r2SCAN predicts that Sc3NO3 (P21/m) has a calculated bandgap of 1.59 eV.
HISS predicts that a free-standing 2D crystal of TiF (R-3m) (2-layer) has a calculated bandgap of 0.00 eV.